r2SCAN+rVV10 predicts that Ba2Au2BiAs in P-6m2 has an interband imaginary permittivity ε″ at 3 eV of 11 and an interband imaginary permittivity ε″ at 5 eV of 6.5.

DFT-r2SCAN gives MgPd2Si2 in Fmmm an interband imaginary permittivity ε″ at 0.5 eV of 34, an interband imaginary permittivity ε″ at 0.75 eV of 34, an interband imaginary permittivity ε″ at 1 eV of 33, an interband imaginary permittivity ε″ at 1.25 eV of 29, an interband imaginary permittivity ε″ at 1.5 eV of 26 and an interband imaginary permittivity ε″ at 2 eV of 24.

DFT-r2SCAN predicts that Hf8Pd3Ag in P4/mmm has an interband imaginary permittivity ε″ at 3 eV of 17 and an interband imaginary permittivity ε″ at 5 eV of 10.

DFT-r2SCAN gives Mg5Pd10Si16 in F-43m an interband imaginary permittivity ε″ at 0.5 eV of 36, an interband imaginary permittivity ε″ at 0.75 eV of 12, an interband imaginary permittivity ε″ at 1 eV of 15, an interband imaginary permittivity ε″ at 1.25 eV of 21, an interband imaginary permittivity ε″ at 1.5 eV of 23 and an interband imaginary permittivity ε″ at 2 eV of 22.

DFT-r2SCAN gives ZrGeAs in Pnma an interband imaginary permittivity ε″ at 0.5 eV of 28, an interband imaginary permittivity ε″ at 0.75 eV of 25, an interband imaginary permittivity ε″ at 1 eV of 18, an interband imaginary permittivity ε″ at 1.25 eV of 16, an interband imaginary permittivity ε″ at 1.5 eV of 14 and an interband imaginary permittivity ε″ at 2 eV of 14.

DFT-r2SCAN gives VP2 in C2/m an interband imaginary permittivity ε″ at 3 eV of 20 and an interband imaginary permittivity ε″ at 5 eV of 20.

DFT-r2SCAN predicts that WNi4Pt4 in I4/mmm has an interband imaginary permittivity ε″ at 0.5 eV of 76, an interband imaginary permittivity ε″ at 0.75 eV of 65, an interband imaginary permittivity ε″ at 1 eV of 64, an interband imaginary permittivity ε″ at 1.25 eV of 53, an interband imaginary permittivity ε″ at 1.5 eV of 50 and an interband imaginary permittivity ε″ at 2 eV of 40.

DFT-r2SCAN predicts that Nb2V3Al in P6_3/mmc has an interband imaginary permittivity ε″ at 3 eV of 19 and an interband imaginary permittivity ε″ at 5 eV of 13.

DFT-r2SCAN gives TmMgGa in P-62m an interband imaginary permittivity ε″ at 3 eV of 12 and an interband imaginary permittivity ε″ at 5 eV of 6.9.

DFT-r2SCAN gives ScZrPd2Zn2 in P-3m1 an interband imaginary permittivity ε″ at 3 eV of 10 and an interband imaginary permittivity ε″ at 5 eV of 7.2.

DFT-r2SCAN gives TiGeSi in Fdd2 an interband imaginary permittivity ε″ at 3 eV of 21 and an interband imaginary permittivity ε″ at 5 eV of 18.

DFT-r2SCAN predicts that Ti2FeGa2 in I4_1/amd has an interband imaginary permittivity ε″ at 0.5 eV of 26, an interband imaginary permittivity ε″ at 0.75 eV of 35, an interband imaginary permittivity ε″ at 1 eV of 39, an interband imaginary permittivity ε″ at 1.25 eV of 41, an interband imaginary permittivity ε″ at 1.5 eV of 33 and an interband imaginary permittivity ε″ at 2 eV of 29.